Sn3Ag12Au (Amm2, #38), substitutional zinc impurity at the tin site (ZnSn) (site 1 of 2), 1 in 6 / DFT-r2SCAN / lattice constant a 4.804 Å / lattice constant b 11.82 Å / lattice constant c 10.22 Å / mean distance from the doped site to its 12 nearest neighbours 2.890 Å / change in volume per atom -1.590 %
ordered GaP0.5As0.25Sb0.25 (P-4m2, #115) / DFT-r2SCAN / lattice constant a 4.011 Å / lattice constant c 11.36 Å
CaPd12Sn3 (P4/mmm), Au substituting for Pd (site 2 of 5), 4.17% Au / DFT-r2SCAN / lattice constant a 4.050 Å / lattice constant c 15.99 Å / mean distance from the doped site to its 12 nearest neighbours 2.846 Å / change in volume per atom 0.642 %
Pd3Pt12V (P4/mmm, #123), substitutional gold impurity at the platinum site (Au_Pt) (site 3 of 5), 8.33% Au / DFT-r2SCAN / lattice constant a 3.925 Å / lattice constant c 15.75 Å / mean distance from the doped site to its 12 nearest neighbours 2.824 Å / change in volume per atom 0.972 %
Cu5PdBaP2 (P4/mmm, #123), substitutional selenium impurity at the phosphorus site (SeP), 1 in 8 / DFT-r2SCAN / lattice constant a 4.106 Å / lattice constant c 8.860 Å / mean distance from the doped site to its 5 nearest neighbours 2.574 Å / change in volume per atom 0.210 %
In3N2P (Imm2) / DFT-r2SCAN / lattice constant a 3.737 Å / lattice constant b 11.27 Å / lattice constant c 5.262 Å / density 6.046 g/cm³ / mean distance to the nearest neighbour 2.228 Å / shortest distance between two atoms 2.172 Å
NiSc2As, (010) film, about 9 Å thick (on the ordered crystal's own axes) / DFT-PBEsol / lattice constant a 3.821 Å / lattice constant b 9.853 Å / mean distance to the nearest neighbour 2.536 Å / height between the outermost atoms 7.550 Å
HgCuAgGeSe4 (I-4, #82), substitutional cadmium impurity at the mercury site (CdHg), 1 in 4 / DFT-r2SCAN / lattice constant a 5.918 Å / lattice constant c 11.33 Å / mean distance from the doped site to its 4 nearest neighbours 2.692 Å / change in volume per atom -0.088 %
Ca3Pd2Au7 (C2/m), Na substituting for Ca (20-fold site), 1 in 9 / DFT-r2SCAN / lattice constant a 9.612 Å / lattice constant b 5.550 Å / lattice constant c 9.669 Å / mean distance from the doped site to its 20 nearest neighbours 3.502 Å / change in volume per atom -0.085 %
Pt5TiP (P4/mmm, #123), substitutional hafnium impurity at the titanium site (HfTi), 1 in 4 / DFT-r2SCAN / lattice constant a 3.949 Å / lattice constant c 6.891 Å / mean distance from the doped site to its 12 nearest neighbours 2.825 Å / change in volume per atom 1.007 %
InSiTe3 (P-31m, #162), substitutional lithium impurity at the indium site (LiIn), 1 in 6 / r2SCAN+D3(BJ) / lattice constant a 7.037 Å / lattice constant c 7.149 Å / mean distance from the doped site to its 6 nearest neighbours 3.005 Å / change in volume per atom -2.235 %
Zn6Au3La2 (P31m, #157) / DFT-r2SCAN / lattice constant a 7.705 Å / lattice constant c 4.294 Å
Ga6Cu4Y (P-6m2, #187), substitutional cadmium impurity at the gallium site (CdGa) (12-fold site), 1 in 18 / DFT-r2SCAN / lattice constant a 7.085 Å / lattice constant c 3.985 Å / mean distance from the doped site to its 12 nearest neighbours 2.892 Å / change in volume per atom 1.093 %
BiLi2RbCl6 (R-3, #148) / DFT-HSE06 / lattice constant a 6.671 Å / lattice constant c 23.75 Å
SrB2S4 (R-3, #148), substitutional arsenic impurity at the sulfur site (AsS) (2-fold site), 1 in 24 / DFT-PBEsol / lattice constant a 8.613 Å / lattice constant c 21.30 Å / mean distance from the doped site to its 2 nearest neighbours 1.999 Å / change in volume per atom -0.398 %
ZnCu2SiSe2Te2 (C2, #5) / DFT-r2SCAN / lattice constant a 12.78 Å / lattice constant b 5.758 Å / lattice constant c 5.735 Å
SnPbS2 (P-1, #2), substitutional gallium impurity at the tin site (GaSn), 1 in 8 / DFT-r2SCAN (remark: doubtful: the cells may differ in a second way, such as a distortion that only some of them made, so their differences needn't come from the stated change) / lattice constant a 4.171 Å / lattice constant b 7.210 Å / lattice constant c 7.216 Å / mean distance from the doped site to its 6 nearest neighbours 2.980 Å / change in volume per atom -0.432 %
Ga5MoSc2 (I4mm, #107), substitutional zirconium impurity at the scandium site (ZrSc), 1 in 8 / DFT-r2SCAN / lattice constant a 6.183 Å / lattice constant c 6.957 Å / mean distance from the doped site to its 14 nearest neighbours 3.007 Å / change in volume per atom 0.098 %
VMo3S3Se5 (P3m1, #156), substitutional tellurium impurity at the selenium site (Te_Se) (site 4 of 5), 1 in 15 / r2SCAN+D3(BJ) / lattice constant a 3.266 Å / lattice constant c 25.44 Å / mean distance from the doped site to its 3 nearest neighbours 2.691 Å / change in volume per atom 1.201 %
BiNbTi6 (Amm2, #38) / DFT-r2SCAN / lattice constant a 4.537 Å / lattice constant b 6.730 Å / lattice constant c 9.473 Å
Fe3Al2Si3 (P-1), Ga substituting for Al (15-fold site), 1 in 8 / DFT-r2SCAN / lattice constant a 4.564 Å / lattice constant b 6.277 Å / lattice constant c 7.396 Å / mean distance from the doped site to its 15 nearest neighbours 2.778 Å / change in volume per atom 0.199 %
CoZrScSi2 (C2/m, #12) / DFT-r2SCAN / lattice constant a 9.858 Å / lattice constant b 3.899 Å / lattice constant c 9.387 Å / density 5.272 g/cm³ / mean distance to the nearest neighbour 2.459 Å / β of the conventional cell 118.6 °
MgHfZr6 (P4/mmm), Y substituting for Zr (next to 4 Hf and 8 Zr), 1 in 24 / DFT-r2SCAN / lattice constant a 4.523 Å / lattice constant c 9.033 Å / mean distance from the doped site to its 12 nearest neighbours 3.237 Å / change in volume per atom 0.912 %
delafossite CoPdO2 (R-3m, #166), substitutional ruthenium impurity at the cobalt site (RuCo), 1 in 7 / DFT-r2SCAN / lattice constant a 2.864 Å / lattice constant c 17.82 Å / mean distance from the doped site to its 6 nearest neighbours 2.002 Å / change in volume per atom 2.784 %
SnAg4 (I4/m, #87) / DFT-PBEsol / lattice constant a 6.526 Å / lattice constant c 4.180 Å / density 10.26 g/cm³ / mean distance to the nearest neighbour 2.877 Å / mean distance from Ag to its 12 nearest neighbours 2.929 Å; vs measured: SnAg4 (Mg type (hP2), P63/mmc): density 10 g/cm³
TiNbW2Al12 (Pmmm) / DFT-r2SCAN / lattice constant a 3.805 Å / lattice constant b 7.621 Å / lattice constant c 8.396 Å
SnPd5Se (P4/mmm, #123), substitutional manganese impurity at the tin site (MnSn), 1 in 4 / DFT-r2SCAN / lattice constant a 4.043 Å / lattice constant c 7.069 Å / mean distance from the doped site to its 12 nearest neighbours 2.804 Å / change in volume per atom -1.100 %
NbMo, (110) film, about 9 Å thick / DFT-PBEsol / lattice constant a 4.514 Å / lattice constant b 6.384 Å / mean distance to the nearest neighbour 2.666 Å / height between the outermost atoms 6.780 Å
Ir6FeRu (P4/mmm, #123) / DFT-r2SCAN / lattice constant a 3.820 Å / lattice constant c 7.640 Å
AlCuRh2 (P4/mmm, #123) / DFT-r2SCAN / lattice constant a 4.177 Å / lattice constant c 2.963 Å
Ni5Pt6Mo (Cmmm, #65) / DFT-r2SCAN / lattice constant a 3.822 Å / lattice constant b 11.46 Å / lattice constant c 7.357 Å
Al6Cu3Ni2Co (Cmmm, #65), substitutional gold impurity at the nickel site (AuNi), 1 in 4 / DFT-PBEsol / lattice constant a 5.912 Å / lattice constant b 17.43 Å / lattice constant c 2.923 Å / mean distance from the doped site to its 8 nearest neighbours 2.620 Å / change in volume per atom 2.978 %